DFT results

CoFe3N4 [P-43m], (110) surface by r²SCAN => surface energy 1.56 J/m2